Computed values

Zr (space group P63/mmc), Ag on Zr's site at the prismatic ⟨a⟩ edge dislocation, Burgers vector 1/3⟨11-20⟩, line along [0001], glide plane (1-100), one defect per 10.2 Å of line
functional: DFT-PBEsol
distance from Ag to its nearest atom (in the bulk): 3.11 Å
Löwdin charge of Ag (in the bulk): 0.51 e

cubic Y2O3 (space group Ia-3, no. 206), hydrogen interstitial neighboring silicon at the yttrium position, charge 0, C3 symmetry, local vibrational mode: the 4th highest of 4
functional: DFT-r2SCAN
remark: the structure may be metastable in r2SCAN
share of the mode's kinetic energy (on an O 1.68 Å from the defect's Si, the highest in share of 3 such): 0.28
share of the mode's kinetic energy (on an O 1.68 Å from the defect's Si, the 2nd highest in share of 3 such): 0.28
share of the mode's kinetic energy (on an O 1.68 Å from the defect's Si, the 3rd highest in share of 3 such): 0.27
share of the mode's kinetic energy (on the defect's Si): 0.15

amorphous Ga-Zn-O with Ga:Zn = 5:1, O atom (neighbours Ga at 1.85 Å (which has 4 O), Ga at 1.88 Å (3 O), Zn at 2.18 Å (5 O); 2.71 Å from the defect) at an O vacancy (charge 0; the missing O was bonded to 3 Ga; nearest metals Ga at 1.5 Å, Ga at 1.9 Å, Ga at 2.5 Å, Ga at 3.1 Å and Ga at 3.5 Å)
functional: LAK with a full core hole on r²SCAN geometries
remark: such values missed their lab check; a learned potential made the glass
shift of the onset of the O K-edge absorption (relative to the same atom without the defect): -0.61 eV
shift of the centroid of the O K-edge absorption (relative to the same atom without the defect): -0.27 eV

NiSi2 (space group Fm-3m, no. 225), fluorite-type structure, in shear on (001) along [100], other stresses relaxed
functional: DFT-PBEsol
remark: the same calculation in r2SCAN missed its lab check
ideal shear strength (first peak of the true stress): 9.51 GPa

wurtzite GaN with Mg on 16.7% of the cation sites and Si on 16.7% of the cation sites, (0001) film at 0% biaxial strain, one quasi-random Ga32Mg8Si8N48 cell, lowest unconstrained path found for polarization reversal in 48 formula units
functional: HSE06 on r²SCAN+rVV10 geometries
remark: not checked against measurements
switching barrier: 93.8 meV per formula unit

gas-phase dissociative ionization e⁻ + Sb(NMe2)3 → Sb(NMe2)2 + NMe2⁺ (rearranged) + 2 e⁻
functional: CCSD(T)//ωB97X-D3(BJ)
remark: not checked against measurements
thermochemical threshold energy at 0 K: 8.17 eV

reaction HfH(cyclo[CCHCHCHCH])Cp(NH)Cl* → HfH(cyclo[CCHCHCHCH])CpCl* + NH* on Hf/N-terminated HfN(100)
functional: harmonic transition-state theory on rev-vdW-DF2
remark: this method missed its lab check on barriers; the barrier may be too low, as DFT didn't follow the whole path
log10 of the forward rate constant in s⁻¹ (200 °C): -9.0
log10 of the forward rate constant in s⁻¹ (300 °C): -5.2
log10 of the forward rate constant in s⁻¹ (400 °C): -2.5
log10 of the backward rate constant in s⁻¹ (300 °C, per site at unit coverages): 6.4

Ti dopant at the coincidence-site-lattice interface between Ir(111) and two stacked graphene sheets, one solute atom per 0.83 nm², matched at 13:16 surface cells, rotated by 13.9°, graphene strained by -0.5% and -0.5%
functional: r²SCAN+rVV10
remark: not checked against measurements; an idealized interface, with no sites tried inside the graphene
free-surface segregation energy from a substitutional site in bulk Ir (negative if bound) (solute on the graphene fracture surface): 6.22 eV

MgO (space group Fm-3m), B on Mg's site next to Ga on Mg's site, charge +2
functional: DFT-r2SCAN
Bader charge of O (mean over 2 atoms 1.6 Å from the defect's centre): -1.55 e
Bader charge of O (one atom 1.9 Å from the defect's centre): -1.67 e
Bader charge of O (one atom 2.6 Å from the defect's centre): -1.59 e
Bader charge of O (mean over 3 atoms 2.7 Å from the defect's centre): -1.66 e
Bader charge of O (one atom 3.0 Å from the defect's centre): -1.59 e
Bader charge of Mg (mean over 2 atoms 3.6 Å from the defect's centre): 1.67 e

clean monoclinic HfO2 (-111) surface, reaction AlMe2* → AlMe* + Me* (further dissociation; following AlMe3 → AlMe2* + Me*; the grafted Al is bonded to two O of the surface), 1.31 nm² cell
functional: HSE06-D3(BJ)//r²SCAN+rVV10
remark: not checked against measurements
activation barrier: 0.91 eV
reverse barrier: 0.02 eV

bilayer of ZrSSe (Se-Zr-S from the bottom) on ZrSSe (S-Zr-Se from the bottom) in AbC AbC stacking, sites lettered from the bottom, anions in capitals
functional: rev-vdW-DF2
remark: not checked against measurements
calculated band gap: 0.58 eV

CHCCH_ad on the NiSi(111) facet terminated by both Ni and Si and already bearing O adatoms at an areal density of 13.0 nm⁻², 1.16 nm² cell
functional: rev-vdW-DF2
remark: the surface itself rearranges; the layer rearranges into a lower form than its reference; the layer has a lower arrangement that the search missed; may include a further rebuilding of the surface
shortest bond from adsorbate C to surface Si: 1.84 Å
shortest bond from adsorbate C to surface Ni: 2.10 Å
longest C-H bond length within the adsorbate: 1.11 Å
longest C-C bond length within the adsorbate: 1.49 Å

zinc-blende Ge0.5Si0.5 (space group F-43m, no. 216), chromium at the germanium position, ordered model, charge -1, 3 unpaired electrons, no free-carrier scattering, 1e20 defects/cm³
functional: HSE06 (partly with r²SCAN force constants) + T-matrix and Boltzmann transport
remark: the same calculation in r2SCAN missed its lab check on dopants that give free carriers; leaves out scattering by the defect's spin or reorientation; rough, as its electronic state depends on the k-points; the real, disordered material conducts heat much less well; rough, as an atom is too loosely held to be harmonic
mean phonon-defect scattering rate (0.5 THz): 640 ns⁻¹
mean phonon-defect scattering rate (1 THz): 56 ns⁻¹
mean phonon-defect scattering rate (1.5 THz): 34 ns⁻¹
mean phonon-defect scattering rate (2 THz): 37 ns⁻¹
mean phonon-defect scattering rate (3 THz): 110 ns⁻¹
mean phonon-defect scattering rate (4 THz): 79 ns⁻¹

hydrolysis of the Si-Si bond in SiH(SiH3)2-SiH3 (a cluster model of silicon) in aqueous solution, no further explicit waters, etchant at 1 mol/L, direct path with no adduct
functional: LC-ωPBE-D3(BJ)/SMD//B3LYP-D4
remark: this method missed its lab check; the change with temperature is unreliable
log10 of the Eyring rate per bond in s⁻¹ (80 °C, in pure water): -17.0
log10 of the Eyring rate per bond in s⁻¹ (160 °C, in pure water): -12.3

reaction Ir(MeCp)(cod)* → Ir(cyclo[CCH2CH2CHCHCH2CH2CH])(MeCp)* + H* on Ir(111) precovered with 3.7 N per nm², 1.61 nm² cell, cod: 1,5-cyclooctadiene
functional: RPBE//rev-vdW-DF2
remark: this method puts whole depositions too far uphill; an adsorbate's ring lies on the surface, and has nearly left its metal
reaction energy (each species adsorbed separately): 0.03 eV

H2 adsorbed on a silicon-terminated Mo3Si(110) slab precovered with 17.7 hydrogen atoms per nm², 1.35 nm² cell
functional: optB88-vdW//rev-vdW-DF2
remark: the same calculation in rev-vdW-DF2 missed its lab check on clean surfaces; an adsorbed state may be short-lived; the search may have missed a lower arrangement of the layer
adsorption energy (negative if bound): -0.10 eV
change in adsorption energy from the clean surface (positive if weaker): 0.22 eV